First-principles data

Calculations on an H atom (neighbours In at 1.89 Å (which has 4 O), In at 1.91 Å (4 O); nearest O at 2.78 and 2.85 Å) at an O vacancy holding one H (charge 0; as H on metal; the missing O was bonded to 3 In; nearest metals In at 2.1 Å, In at 2.2 Å, In at 2.3 Å, Ga at 3.0 Å and Zn at 3.4 Å) in amorphous mixed oxide of indium, gallium and zinc in the atomic proportions 4:2:3 with LAK on r²SCAN geometries (remark: a learned potential made the glass; it may ionize in a larger cell; this form is never the stable one in HSE06) yield an integrated s spin density within the atom's PAW sphere of 0.007 electrons.
Calculations on the dissociation of adsorbed Si₂H₆ into adsorbed SiH₃SiH₂ and H on F-precovered Ir(211) (12.8 F atoms per nm²) (lateral cell area: 1.09 nm²) with optB88-vdW//rev-vdW-DF2 (remark: the same calculation in rev-vdW-DF2 missed its lab check on clean surfaces' barriers; the layer rearranges into a higher form than its reference, and a lower one may exist; a pose with a barely broken bond is lower; an adsorbed state may be short-lived; it may split as it lands; the barrier may be too low, as DFT didn't follow the whole path; an earlier saddle may be higher) yield an Ea from the adsorbed reactant of 0.36 eV.
Calculations on the nearest metal to an H on metal at an O vacancy holding two H (charge 0) in amorphous Ga-Zn-O with Ga:Zn = 5:1 with r2SCAN (remark: such values missed their lab check; a learned potential made the glass; some sites include a lasting rearrangement of the glass) yield a site-averaged size of the nuclear quadrupole coupling constant C_Q of ⁷¹Ga over 6 sites with 4 O and 1 H neighbors of 19.2 MHz.
Calculations on outward diffusion of N at the ferromagnetic Ni(111) surface (2.1 N/nm², most stable site at 2.15–4.3 Å depth → most stable site at depth ≤ 2.15 Å) with RPBE on rescaled rev-vdW-DF2 geometries (remark: the same calculation in rev-vdW-DF2 missed its lab check) yield an overall energy barrier without zero-point correction of 1.49 eV.